Calculated properties

CdZnSn2As4 [I-4], neutral Sn-on-As antisite, 40-atom cell by DFT (r2SCAN) (remark: doubtful) => total spin magnetic moment of the cell 0.270 Bohr magnetons, maximum spin magnetic moment on a single atom 0.048 Bohr magnetons
LiInI4O12, titanium at the iodine position (site 2 of 2) in a sheet, site fraction 1/8 by DFT (r2SCAN) => total spin magnetic moment of the cell 1 Bohr magnetons, maximum spin magnetic moment on a single atom 0.781 Bohr magnetons
zircon-type lutetium orthovanadate [I41/amd], substitutional Ti on the Lu site (Ti_Lu), 1/6 substitution by DFT (PBEsol) => total spin magnetic moment of the cell 1 Bohr magnetons, maximum spin magnetic moment on a single atom 0.581 Bohr magnetons
gadolinium aluminate (GdAlO3) [Imma], substitutional N on the O site (NO) (5-fold site), 1/24 substitution by DFT (PBEsol) => total spin magnetic moment of the cell 57 Bohr magnetons, maximum spin magnetic moment on a single atom 6.912 Bohr magnetons